Simulation summary

RPBE + harmonic transition-state theory on rescaled rev-vdW-DF2 geometries and vibrations gives inward N diffusion at the C54 TiSi₂(131) surface with Si/Ti termination (axes a < b < c, the most weakly bound atom of an adsorbed layer of 5.4 N atoms/nm² (4 per cell), with the others left on the surface, from its most stable site on the surface to that up to 2.15 Å deep) (remark: not checked against measurements; a lower route may have been missed) a decimal logarithm of the rate constant k in reciprocal seconds at 200 °C of 0.5, a decimal logarithm of the rate constant k in reciprocal seconds at 300 °C of 2.7 and a decimal logarithm of the rate constant k in reciprocal seconds at 400 °C of 4.3.